Simulation summary

DFT (r2SCAN) gives the Sc-Ga compound Sc3Ga (Immm) a color coordinate L* of 77, a CIE a* of -1, a colour coordinate b* of 2 and a colour coordinate C* (CIELAB) of 3. DFT (r2SCAN) gives the La-Pt-Au compound La4Pt2Au5 (P2/m) a color coordinate L* of 71, a CIE a* of 3, a colour coordinate b* of 2 and a colour coordinate C* (CIELAB) of 4. DFT (r2SCAN) gives the Pd-Cu-Zn compound PdCu4Zn4 (I4/mmm) a color coordinate L* of 87, a CIE a* of 8, a colour coordinate b* of 22 and a colour coordinate C* (CIELAB) of 24. DFT (r2SCAN) gives the Th-Pt-Au compound Th4Pt3Au (Imm2) a color coordinate L* of 79, a CIE a* of -3, a colour coordinate b* of 14 and a colour coordinate C* (CIELAB) of 14. DFT (r2SCAN) gives the Lu-Sn compound Lu5Sn3 (P63/mcm) a color coordinate L* of 78, a CIE a* of -1, a colour coordinate b* of 3 and a colour coordinate C* (CIELAB) of 3. DFT (r2SCAN) predicts that CuAg2Au (P4/nmm) has a color coordinate L* of 90, a CIE a* of 4, a colour coordinate b* of 17 and a colour coordinate C* (CIELAB) of 18. DFT (r2SCAN) gives the lanthanum rhodium arsenide LaRhAs (P-6m2) a color coordinate L* of 78, a CIE a* of -4, a colour coordinate b* of 21 and a colour coordinate C* (CIELAB) of 22. DFT (r2SCAN) gives LaCuON (P4/nmm) a color coordinate L* of 53, a CIE a* of 0.00, a colour coordinate b* of -7 and a colour coordinate C* (CIELAB) of 7.